Calculated properties

Ba3Ga5 in P63/mmc, #194
functional: DFT (r2SCAN)
formation energy per atom: -0.52 eV per atom